Simulation summary

| Compound | Symmetry | System | Theory | Result |
|---|---|---|---|---|
| Bi2GeS2Te2 | R3m, rhombohedral | nanosheet, 1 layer thick | rVV10 | energy of cleavage 0.49 J/m2 |
| Au2BiInSn | C2/m, monoclinic | (010) slab, 4.4 Å thick film | r2SCAN | electron work function 4.09 eV |